When the point defect Cr$_\text{Ga}$ in wurtzite GaN in P6$_{3}$mc, No. 186 (net spin 3 μB at charge 0 and 4 μB at charge -1) is calculated with HSE06 (remark: from an extrapolated curve; such barriers missed their lab check, and real ones can be far lower), the classical hole-capture energy barrier from the crossing of the configuration-coordinate curves, initial charge -1 is 1.69 eV. We ran r²SCAN on the point defect Cr$_\text{Hf}$ in monoclinic HfO$_{2}$ (net spin 1 μB at charge +1 and 2 μB at charge 0) (remark: the host also self-traps holes; from an extrapolated curve; such barriers missed their lab check, and real ones can be far lower) and found that its classical hole-capture energy barrier from the crossing of the configuration-coordinate curves, initial charge 0 is 0.04 eV and its non-radiative hole-capture barrier by Marcus theory, starting from charge state 0 is 0.06 eV. When S on Si's site in diamond cubic Si in Fd-3m (net spin 1 μB at charge +1 and 0 μB at charge 0) is calculated with HSE06 (remark: from an extrapolated curve; such barriers missed their lab check, and real ones can be far lower), the classical barrier to electron trapping by the defect in charge state +1, from configuration-coordinate curves is 0.85 eV. We ran r²SCAN on the point defect W$_\text{i}$ in 4H-SiC (net spin 0 μB at charge +4 and 1 μB at charge +3) (remark: an unsure charge correction; one charge would lose its carrier to a band; such barriers missed their lab check, and real ones can be far lower) and found that its classical hole-capture energy barrier from the crossing of the configuration-coordinate curves, initial charge +3 is 0.27 eV and its non-radiative hole-capture barrier by Marcus theory, starting from charge state +3 is 0.27 eV.